DFT results

1. CoFe₂Mn₃ (010) in Cmm2, 3.9 Å film: HSE12 DOS within ~0.2 eV of E_F 0.255 states/eV per atom, spin polarization near the Fermi level -10.13 %, highest spin moment of any atom 3.976 μ_B
2. SnAgScS₃ (010) in Cmcm, 6.8 Å film: DFT-r2SCAN (remark: doubtful: it includes the strain energy of another functional's geometry) γ_surf 0.18 J/m^2
3. GeSiO₄ (010) in Pc, 21.2 Å film: HSE06@PBE calculated min. direct gap 4.959 eV
4. SnBa₄P in P4/mmm: MACE-MPA-0 (machine-learned potential) atomic volume 42.6 Å³ per atom